First-principles data

compound; symmetry; system; functional; result
In4Ga3Te6Se; P-1; neutral Se interstitial, 28-atom cell; hybrid DFT (HSE06); density of states within about 0.4 eV of the Fermi energy 0.352 states/eV per atom
Ta₃NbCo₈; P4̄m2; neutral V_{Ta} (next to 12 Co, 2 Nb and 2 Ta), 24-atom cell; DFT-PBEsol; "density of states within about 0.4 eV of the Fermi energy 1.407 states/eV per atom; spin polarisation of the electronic states near the Fermi level -3.33 %; cell spin magnetic moment 1.199 Bohr magnetons; largest on-site spin moment 0.109 Bohr magnetons"
ScNbPd14; P4/mmm; -; DFT (r2SCAN); density of states within about 0.4 eV of the Fermi energy 0.912 states/eV per atom
hexagonal pentaniobium trisilicide; -; Co_{Si}, 1 in 12; hybrid DFT (HSE06); density of states within about 0.4 eV of the Fermi energy 0.480 states/eV per atom